Computed values

[rev-vdW-DF2] Sc(cyclo[CCHCHCHCH])Cp adsorbed on Sc/Si-terminated ScSi(010) (axes c < a < b) (remark: the program warned about an electronic state): shortest bond from adsorbate Sc to surface Si = 2.80 Å, shortest bond from adsorbate Sc to surface Sc = 3.43 Å, shortest bond from adsorbate C to surface Sc = 2.32 Å, shortest bond from adsorbate H to surface Sc = 2.23 Å, longest Sc-C bond length within the adsorbate = 2.52 Å, longest C-C bond length within the adsorbate = 1.47 Å